Calculated properties

r²SCAN gives MgZnO2 (Pmc21) with 12.5% of the Mg sites occupied by In (2.6×10²¹ cm⁻³) (ordered alloy, periodic array of neutral dopants, at the undoped r2SCAN lattice) (remark: the same calculation in HSE06 missed its lab check) a SOC-induced change in the optical effective mass (undoped host, rigid-band approximation, same electron concentration) of 0.0 %.

rev-vdW-DF2 gives Al(hfac) adsorbed on Al/Cu-terminated θ-CuAl2(101) (hfac: hexafluoroacetylacetonate) a maximum C–C bond distance in the adsorbate of 1.52 Å and a largest C-F bond length inside the adsorbate of 1.38 Å.

r2SCAN+rVV10 gives a substrate-free film of 6 cation layers cut parallel to (0001) from a wurtzite-type AlN crystal (P63mc) (2×2 cell, with 1 × (Cl⁻ added on the positive face and H⁺ added on the negative face) per 33 Å² cell, faces named by its polarization as cut) (remark: not checked against measurements; the film left that phase as it relaxed, and what it became depends on the search) an interlayer relaxation between cation layers 1 and 2 relative to the bulk (numbered from the positive polar surface) of -4.3 %, an interlayer relaxation between cation layers 2 and 3 relative to the bulk (numbered from the positive polar surface) of 10.0 %, an interlayer relaxation between cation layers 3 and 4 relative to the bulk (numbered from the positive polar surface) of -2.1 %, an interlayer relaxation between cation layers 4 and 5 relative to the bulk (numbered from the positive polar surface) of 9.9 % and an interlayer relaxation between cation layers 5 and 6 relative to the bulk (numbered from the positive polar surface) of -4.4 %.

LAK with a full core hole on r2SCAN geometries predicts that an O atom (neighbours Zn at 1.84 Å (which has 4 O), Ga at 1.87 Å (4 O), In at 2.16 Å (6 O); 2.16 Å from the defect) at an O vacancy (charge +2; the missing O was bonded to 1 In, 1 Ga and 1 Zn; nearest metals In at 2.1 Å, Ga at 2.1 Å, Zn at 2.4 Å, In at 3.2 Å and Ga at 3.3 Å) in amorphous In-Ga-Zn oxide (In:Ga:Zn = 3:1:1) (1 eV broadening, energy scale calibrated to ZnO's measured peak) (remark: such values missed their lab check; a learned potential made the glass) has a leading-edge position of the O K-edge XAS at σ_abs = 0.25 Mb of 531.72 eV, a center of gravity of the O K-edge absorption from 528 to 548 eV of 538.81 eV, an energy position of peak 1 of 3 in the O K-edge X-ray absorption near-edge structure of 533.2 eV, a photon energy of O K-edge absorption peak 2 of 3 of 536.6 eV and an O K-edge XAS peak energy E_peak (3rd of 3) of 544.0 eV.

ωB97X-D3(BJ) predicts that the gas-phase reaction Mo(cyclo[CH2CHCHCHCHCHCH])(CO)2 + Si(OH)3(Si(OH)3) → Mo(cyclo[CH2CHCHCHCHCHCH])(Si(OH)3)2(CO)2 (second reactant: a molecular model of an oxygen vacancy, which is an Si-Si bond; surface modeled: silica) has a q(Mo) (Hirshfeld, product) of 0.23 e.

HSE06//r2SCAN+rVV10 predicts that GaN(10-10), with one NH2 on each top Ga and one H on each top N, after adsorbing 1.0 HF per nm² (0.99 nm² cell) has a valence band edge of the top half of the slab, referenced to the vacuum level of -6.25 eV and a conduction band minimum of the slab's upper half relative to vacuum of -2.43 eV.

r²SCAN gives Ir_i in β-Si3N4 (charge -3) (remark: such values missed their lab check) an initial-state N 1s core-level binding-energy shift relative to the perfect crystal (single atom 4.1 Å from the defect center, lower value of the 2 inequivalent sites at that distance) of -2.08 eV, a N 1s BE(defective) − BE(pristine), initial state only, 2-atom mean for the higher-valued of 2 kinds of site at 4.1 Å from the defect centre of -1.69 eV and a N 1s binding energy shift relative to defect-free bulk in the initial-state approximation (single atom 5.1 Å from the defect centre) of -1.69 eV.

HSE06 ΔSCF on r2SCAN+rVV10 geometries predicts that a surface Zr atom (bonded to 6 O, and to O of the adsorbate; 1.6 Å below the adsorbate-free surface's top heavy atom) beside intact adsorbed MeCHO on hydroxyl-covered monoclinic ZrO2(-111) with a bridging OH density of 4.5 × 10¹⁴ cm⁻² (coverage 0.75 per nm²) (remark: its lab check passed, but had no case like this; a bond of the surface opens; less sure for a transition metal in a compound) has an E_B(Zr 3d5/2) − E_B(substrate Zr 3d5/2) of -0.04 eV.